Simulation summary

Calculations on CsZnZrTe3 in P21/m with r2SCAN+rVV10 yield a largest spin moment within a sphere of 0.58 μB.